DFT results

Task: estimate the r²SCAN+rVV10 result for HfNb4Se7Te3 (P3m1).
Answer: enthalpy of formation -0.93 eV/atom

Task: estimate the optB88-vdW result for PbClI (Pnma).
Answer: average volume per atom 30.4 A^3/atom

Task: estimate the TM result for CsHg2TlTe4 (I222).
Answer: enthalpy of formation -0.32 eV/atom

Q: What does DFT-HSE06 give for Ba4SnF10 (I4/m)?
A: The lattice parameter along the a axis is 9.694 angstrom, the c-axis length is 6.136 angstrom, the crystal density is 4.942 g/cm^3 and the nearest-neighbor distance averaged over all atoms is 2.613 angstrom.

Task: estimate the r²SCAN+D3(BJ) result for C3H6N8 (P-1) (at 1 GPa) (remark: doubtful).
Answer: m_e* 4.24 m₀

Task: estimate the DFT (LDA) result for h-BN (P6_3/mmc) (ε_[1-100] = -1.2%, uniaxial) (remark: doubtful).
Answer: harmonic mean of the directional hole effective masses 0.935 m₀

Q: What does DFT-r2SCAN give for CdMnTe2 (Cm) (-1% biaxial strain in the (001) plane)?
A: The average volume per atom is 33.0 A^3/atom.

Task: estimate the DFT-HSE06 result for HfTiN (P4/nmm).
Answer: elastic constant C33 308.4 GPa, elastic constant C44 135.5 GPa, Poisson's ratio (Voigt–Reuss–Hill average) 0.242, longitudinal wave velocity of the polycrystalline aggregate 6.207 km s⁻¹, aggregate shear-wave velocity V_S 3.621 km s⁻¹ and elastic-constant Debye temperature T_D 501.0 K

Q: What does vdW-DF3-opt2 give for LiHg2AlSe4 (I-4)?
A: The enthalpy of formation is -0.61 eV/atom.

Task: estimate the DFT-PBEsol result for CeFeSi (P4/nmm) (under biaxial strain of +0.75% in the (001) plane).
Answer: lattice parameter along the a axis 4.022 angstrom, c-axis length 6.535 angstrom, crystal density 7.037 g/cm^3, nearest-neighbor distance averaged over all atoms 2.508 angstrom, minimum distance from Fe to its nearest neighbors 2.328 angstrom and first-shell Fe bond distance (max.) 2.328 angstrom
When unstrained CeFeSi (tetragonal, P4/nmm) is measured, a = 4.062, c = 6.752 Å (X-ray diffraction).

Task: estimate the DFT-PBEsol result for TlIH6 (R-3m).
Answer: enthalpy of formation 0.54 eV/atom

Q: What does PET-OMAD-S (machine-learned potential) give for Ba2AgPd3Al4 (P-4m2)?
A: The elastic constant C44 is 23.02 GPa, the Poisson's ratio (Voigt–Reuss–Hill average) is 0.390, the longitudinal wave velocity of the polycrystalline aggregate is 3.845 km s⁻¹, the aggregate shear-wave velocity V_S is 1.633 km s⁻¹ and the elastic-constant Debye temperature T_D is 198.4 K.